r²SCAN+rVV10 gives a neutral In atom on Ga's site in GaN(0001)-(2×2)-Ga_ad, clean surface (in-plane supercell area 1.05 nm²) a mean length of the In atom's bonds to the host (in an adatom's place) of 2.64 Å, a mean length of the In atom's bonds to the host (in the top atomic layer (a site that bears an adatom)) of 2.34 Å, a mean length of the In atom's bonds to the host (in the top atomic layer (a threefold site)) of 2.16 Å, an average In–host bond length for In in the third atomic layer of 2.13 Å and a mean length of the In atom's bonds to the host (in the fifth atomic layer) of 2.12 Å.